Calculated properties

Crystal & Symmetry & Method & Remark & Formation energy referenced to the C2/m phases of NaAgF2 and NaAuF2 [meV atom⁻¹] \\
\hline
Na3Ag2AuF6 & C2/m & WC & doubtful: it includes the strain energy of another functional's geometry & -10.55 \\